First-principles data

We ran r2SCAN meta-GGA on a Zn atom (bonded to 4 O; 3.89 Å from the defect) at interstitial H (charge +1; as a hydroxyl; nearest metals Ga at 2.5 Å, In at 2.7 Å, Ga at 2.9 Å, In at 3.1 Å and Zn at 3.1 Å) in InGaZnO₄ (amorphous, quench rate = 3 K/ps) (remark: such values missed their lab check; a learned potential made the glass) and found that its ⁶⁷Zn quadrupolar coupling constant C_Q is 13.4 MHz and its quadrupolar asymmetry is 0.71.

When the etch step *TaO + *Cl → TaOCl(g) (the Ta is an adatom, and takes Cl from the terrace) on (110) surface of tantalum carrying 4.9 Cl per nm² on the terrace (surface area of 1.23 nm² per cell) is calculated with rev-vdW-DF2//r²SCAN+rVV10 (remark: not checked against measurements; a higher saddle may lie on the way; its electronic state is in doubt; other bonds change too; the open-shell product is less sure), the maximum energy climb along the path through desorption, from any state to a later one is 5.39 eV.

We ran HSE06 hybrid DFT on substitutional titanium on the hafnium site in HfSiO₄ in I4₁/amd (charge +1, spin 1/2, about C1 symmetry, nucleus: O with 1 Si at 1.61 Å and 2 Hf at 2.11 to 2.26 Å, 2.62 Å from the atom with the most spin) and found that its ¹⁷O A_iso is -1.61 MHz, its anisotropic part b of the ¹⁷O hyperfine interaction (A∥ = a_iso + 2b) is -5.79 MHz, its C_Q(¹⁷O) is -2.57 MHz, its η_EFG is 0.70, its Voronoi spin population of the atom is 0.030 electrons and its integrated p spin density inside the atomic PAW sphere is 0.028 electrons.

When the reaction 1/2 Br2(g) → Br(surface) on Rh(100) + 7.0 Br/nm² (adsorbed on the bare surface) (surface area of 1.15 nm² per cell) is calculated with r²SCAN+rVV10 (remark: this method missed its lab check; its electronic state is in doubt; r2SCAN+rVV10's magnetism here may be an artefact), the mean ΔE_rxn from zero up to this coverage is -2.41 eV and the mean ΔE_rxn from 3.5 nm⁻² up to this coverage is -2.06 eV.

When C on O's site next to La on Hf's site in monoclinic HfO2 in P21/c (charge -2, spin 1/2, on the O site with 4 Hf at a mean 2.20 Å, about C1 symmetry, nucleus: Hf with 6 O at 2.05 to 2.34 Å and 1 C at 2.15 Å, 2.15 Å from the atom with the most spin) is calculated with r²SCAN on HSE06 geometries (remark: the isotropic part lacks core polarization), the Hf-177 isotropic HFCC is -23.1 MHz and the ¹⁷⁷Hf dipolar HFC A_dip (A∥ = A_iso + 2A_dip) is 1.85 MHz.

We ran DFT (PBEsol) on C-doped BaTiO₃ perovskite (1 C replacing Ti per 8 f.u.) (unstressed R3m structure, pseudo-cubic axes ordered a ≤ b ≤ c) (remark: the same calculation in r2SCAN+rVV10 missed its lab check; functionals give different forms of the perovskite cell; the cell is polar, so this may be a frozen ferroelectric's response) and found that its soft TO mode frequency for E ∥ a is 160 cm-1, its soft-mode frequency along the b axis is 160 cm-1, its soft phonon frequency for polarization along c is 160 cm-1, its fractional soft-mode contribution to ε_ion along a is 0.24, its proportion of the ionic dielectric response along b arising from the soft phonon is 0.24 and its ratio of the soft-mode dielectric strength to the ionic permittivity along c is 0.24.

When the gas-phase ligand exchange Pt(CH3)2(cod) + SiH3N(CH3)2 → Pt(N(CH3)2)(CH3)(cod) + SiH3CH3 (cod: 1,5-cyclooctadiene) is calculated with transition-state theory with Eckart tunneling on PW6B95-D3(BJ)//ωB97X-D3(BJ) (remark: not checked against measurements), the log10 rate constant (cm3 molecule-1 s-1, 100 °C, high-P limit) is -38.8, the log10 rate constant (cm3 molecule-1 s-1, 200 °C, high-P limit) is -34.3, the log10 rate constant (cm3 molecule-1 s-1, 300 °C, high-P limit) is -31.4 and the log10 rate constant (cm3 molecule-1 s-1, 400 °C, high-P limit) is -29.3.

When the band of the scissor of CH2 bonded to C and N (mixed with the antisymmetric deformation of CH3 bonded to C; 2 modes per cell) at the reacting site after the step Si-H* + Hf(NEtMe)4 → Si-Hf(NEtMe)3* + HNEtMe on H-terminated Si₀.₅Ge₀.₅(100)-(2×1) (one H per dimer atom) (in-plane cell area of 1.2 nm²) is calculated with DFT (PBEsol) (remark: not checked against measurements; one random arrangement of the alloy; the product may have lower forms), the infrared intensity I_⊥ (per cell, field perpendicular to the surface plane) is 0.9 km/mol.

We ran r2SCAN meta-GGA on the oxygen–zirconium complex (Oᵢ–Zr(In)) in bixbyite In₂O₃ (charge -1, on the In site with 6 O at 2.13 to 2.23 Å, atom: Zr with 7 O at 2.02 to 2.37 Å, part of the defect) and found that its ground-state q_Bader(Zr) is 2.64 e.

We ran r2SCAN meta-GGA on an O atom (bonded to 3 In and 1 Ga; 3.88 Å from the defect) at an O vacancy holding two H (charge +2; as one H on metal and a hydroxyl; the missing O was bonded to 1 In and 2 Ga; nearest metals Ga at 2.0 Å, Ga at 2.1 Å, In at 2.4 Å, In at 3.0 Å and Ga at 3.7 Å) in amorphous In-Ga oxide (In:Ga = 2:1) (remark: such values missed their lab check; a learned potential made the glass) and found that its ¹⁷O C_Q is -2.20 MHz and its quadrupolar asymmetry is 0.82.

We ran r2SCAN meta-GGA on a Ga dangling bond (backed by three N) with Zn in place of the Ga near the interface of Si3N4 on the polar faces of GaN (0.6 Å into the GaN from interface 1, the Ga face, (0001), of GaN against Si3N4) (remark: one site in one model; not checked against measurements) and found that its passivation reaction energy (negative if exothermic) exchanging atoms with hcp Zn and α-Ga (Fermi level at mid-gap of GaN) is 0.32 eV.

We ran harmonic transition-state theory on RPBE//rev-vdW-DF2 on O atom transfer from adsorbed HCHO to the Al-terminated NiAl(100) surface, leaving CH₂* and found that its log10 of the forward rate coefficient in s⁻¹ at 200 °C is 6.6, its log10 of the forward rate coefficient in s⁻¹ at 300 °C is 7.8, its log10 of the forward rate coefficient in s⁻¹ at 400 °C is 8.7, its 300 °C reverse rate constant per site at unit coverages, log10(k/s⁻¹) is -5.2 and its log10 of the fraction of gas-phase collisions with the surface that lead to reaction at 300 °C is 0.0.

We ran HSE06 + one-dimensional multiphonon theory on substitutional silver on the silicon site in alpha-quartz SiO₂ in P3₂21 (total magnetization (μB): 1 for q = -2, 0 for q = -3, metastable minimum for q = -2) (remark: an unsure charge correction; one vibration describes it poorly; the repulsion is overstated; such values missed their lab check badly, and real capture can be far faster) and found that its σ_n (direct multiphonon, 300 K, q = -2) is 6.6e-24 cm², its σ_n (direct multiphonon, 450 K, q = -2) is 9.6e-23 cm², its electron capture coefficient C_n at 300 K by direct multiphonon capture, initial charge state -2 is 1.1e-16 cm³/s and its activation energy of the electron capture cross-section near 300 K, charge state -2 is 0.18 eV.

When an O atom (bonded to 4 In; 3.11 Å from the defect) at interstitial H (charge -1; as H on metal; nearest metals In at 1.8 Å, Zn at 2.2 Å, In at 2.8 Å, In at 3.2 Å and In at 3.2 Å) in amorphous 10:1:1 indium-gallium-zinc oxide is calculated with r2SCAN meta-GGA (remark: such values missed their lab check; a learned potential made the glass; usually not the lowest form at this charge; includes a lasting rearrangement of the glass), the ¹⁷O C_Q is 1.47 MHz and the quadrupolar asymmetry is 0.54.

When the product complex of the gas-phase abstraction Ru(cod)(CO)3 + O → Ru(cyclo[CH2CH2CHCHCH2CHCHCH])(CO)3 + OH (triplet; cod: 1,5-cyclooctadiene) is calculated with PW6B95-D3(BJ)//ωB97X-D3(BJ) (remark: not checked against measurements), the enthalpy relative to the separated reactants at 298 K is -217.1 kJ/mol.

When the gas-phase dissociative electron attachment e⁻ + MoCl5(OSiMe3) → MoCl5 + OSiMe3⁻ is calculated with ωB97M-V//ωB97X-D3(BJ) (remark: not checked against measurements; far from the other functionals), the 0 K thermochemical threshold energy is -0.59 eV.